DFT results

[r2SCAN ΔSCF on r2SCAN+rVV10 geometries] hydroxylated wurtzite ZnO(0001) with a bridging OH density of 5.6 × 10¹⁴ cm⁻², surface Zn atom (bonded to 3 O, and to Cl of the adsorbate; 1.4 Å below the adsorbate-free surface's top heavy atom; Zn-O 1.92 to 1.96 Å, Zn-adsorbate Cl 2.41 Å) beside intact adsorbed HfCl4, coverage 0.92 per nm² (remark: its lab check passed, but had no case like this; the slab has an unscreened polarization field; the slab's own field lowers the top's lines by roughly 0.2 eV against the substrate's; its calibration, in a metal, may not carry over; a bond of the surface opens): E_B(Zn 2p3/2) (adsorbate-free surface E_vac = 0, calibrated to one experimental line) = 1024.50 eV